First-principles data

- ordered Mg0.75Hg0.25S (P-43m), interstitial Be (Be_i): r2SCAN, against HSE06's band edges deepest defect energy level (above the VBM or below the CBM, whichever is closer) 0.57 eV
- CuZrSiAs (P4/nmm), (102) surface plane: r2SCAN surface energy per unit area 1.35 J m⁻²
- Sc6SiS4 (Cmcm): r2SCAN ΔEf -1.72 eV/atom
- pyrite copper disulfide: r2SCAN ΔEf -0.19 eV/atom
- PtTa (P4/mmm): r2SCAN shear modulus 129 GPa, modulus of elasticity 333 GPa
- PbSn3 (P-4m2): r2SCAN+rVV10 B0 41 GPa
- Ir3Sn4 (Pnma): r2SCAN ΔEf -0.16 eV/atom
- Mg4TeSe3 (R3m), neutral Se vacancy: r2SCAN+rVV10 change in net spin moment caused by a single vacancy 0.00 μB
- Ti2PbO6 (C2/m): r2SCAN+rVV10 ΔEf -2.58 eV/atom
- Mn2CaGe2 (I4/mmm), (104) surface plane: r2SCAN surface energy per unit area 1.07 J m⁻²
- MnW2B2 (P4/mbm), (100) surface plane: r2SCAN E_vac − EF 4.33 eV
- lithium tetracyanoborate (P-43m), start: r²SCAN: G₀W₀@r2SCAN lowest direct r2SCAN+G0W0 bandgap 10.92 eV, G₀W₀/r²SCAN gap difference Eg(direct) − Eg(fundamental) 0.13 eV
- AgMg2GaS4 (I-42m): r2SCAN shear modulus 21 GPa, modulus of elasticity 57 GPa
- CuLu2CsSe4 (Cmcm): r2SCAN shear modulus 29 GPa, modulus of elasticity 74 GPa
- Ag3P2O7 (Imma): r2SCAN ΔEf -1.50 eV/atom
- Sc2Ru3Si4 (C2/c): r2SCAN magnetization M 0.00 μB per atom
- Ta2Te (P4/nmm): r2SCAN+D4 crystallographic density Dx 12.44 g/cm^3, decomposition energy ΔEd (compound minus competing phases) 11 meV per atom, DOS(EF) 0.83 per eV per atom
- C5H7ON3S·3H2O (P-1), B on C's site: r2SCAN+rVV10, against HSE06's band edges donor CTL below the CB minimum 3.96 eV, acceptor level above the VBM 1.54 eV, deepest defect energy level (above the VBM or below the CBM, whichever is closer) 1.54 eV, photon energy ħω_max at the maximum of the defect emission band 2.10 eV, classical carrier capture barrier ΔEb 1.98 eV
- VTi5C6 (C2/m): LDA volume per atom 9.5 Å3/atom
- Ho2AlSi2 (Immm): r2SCAN ΔEf -0.78 eV/atom
- Y8C3O2 (C2/m): r2SCAN+rVV10 magnetization M 0.00 μB per atom
- WBaTeO5F2 (P21/c): HSE06 calculated electronic band gap 4.55 eV
- Ni12Ca2P7 (P-6): r2SCAN shear modulus 67 GPa, modulus of elasticity 178 GPa
- PaNi4Pt (F-43m): r2SCAN volume per atom 13.6 Å3/atom